When Br on the P site in InAl3P4 (P-43m) (atomically ordered alloy) is calculated with r²SCAN, the Bader charge of the Br atom (defect charge +2) is -0.82 e and the Bader charge of the Br atom (defect charge 0) is -0.88 e.